crystal & functional & remark & Gibbs adsorption energy within the harmonic approximation at 200 °C and 10 Pa [eV] & Gibbs adsorption energy within the harmonic approximation at 300 °C and 10 Pa [eV] & Gibbs adsorption energy within the harmonic approximation at 400 °C and 10 Pa [eV] \\
\hline
MoO$_2$ on Si-terminated tetragonal MoSi$_2$(112) & rev-vdW-DF2 & this method missed its lab check on binding energies & -4.61 & -4.32 & -4.03 \\